Calculated properties

DFT (r2SCAN) predicts that As2 Ca2 P1 Sr1 (space group Amm2) has a mean bond length at the Sr site for 6-fold coordination of 3.100 Å.
DFT (r2SCAN) predicts that Mn5 Ru1 Sc4 Sn2 (space group C2/m) has a mean bond length at the Ru site for 8-fold coordination of 2.808 Å and a mean bond length at the Mn site for 8-fold coordination of 2.864 Å.
r²SCAN+D3(BJ) predicts that Hf1 S5 Se1 Sn2 (space group Cm) (-1.5% strain applied along the [001] axis) has a lattice parameter along the a axis of 13.69 Å, a b lattice parameter of 3.672 Å, a cell parameter along the c axis of 8.673 Å, a mass per unit volume of 5.164 g/cm^3, a mean nearest-neighbor separation of 2.562 Å and a shortest S–neighbor distance in the first coordination shell of 2.522 Å.
DFT (PBEsol) predicts that Ag2 As3 Cu1 Sr3 (space group R32) (ε_biax = -2% in the (101̄0) plane) (remark: without LO-TO splitting) has a maximum zone-center phonon frequency (no LO-TO splitting) of 235 cm⁻¹.
hybrid DFT (HSE06) predicts that InAl3P2Sb2 (space group R3m) (+1% biaxial strain in the (0001) plane) has a volume per atom of 26 Å^3/atom.
DFT (PBEsol) gives Hf2TiAl (space group Fm-3m) (remark: without LO-TO splitting) a maximum zone-center phonon frequency (no LO-TO splitting) of 273 cm⁻¹.
r²SCAN+D3(BJ) predicts that F4 H2 Hg1 (space group C2/m) (P = 3 GPa) (remark: doubtful: two programs disagree under rVV10; without LO-TO splitting) has a maximum zone-center phonon frequency (no LO-TO splitting) of 2322 cm⁻¹.
rSCAN predicts that RbAlSi (space group P63/mmc) (on the lattice of KAlSi) has a calculated E_gap of 0.4 eV.